First-principles data

## tantalum manganese boride (TaMnB2) in Pnma
r2SCAN results
mean Bader basin volume (Ta): 12.0 Å³
mean Bader basin volume (Mn): 9.7 Å³
mean Bader basin volume (B): 8.7 Å³

## Rh4Zn2GaSi in P4/mmm
r2SCAN results
interband ε2 (3 eV): 12
interband ε2 (5 eV): 4.4

## MgTi4Ni5 intermetallic in P4/mmm
r2SCAN results
interband ε2 (3 eV): 20
interband ε2 (5 eV): 8.1

## Na2TeF6 in P-31m
r2SCAN results
formation energy: -2.6 eV per atom